Simulation summary

r2SCAN+SOC predicts that Lu2HfC2 (Immm) has a density of states within about 0.4 eV of the Fermi energy of 0.360 states/eV per atom.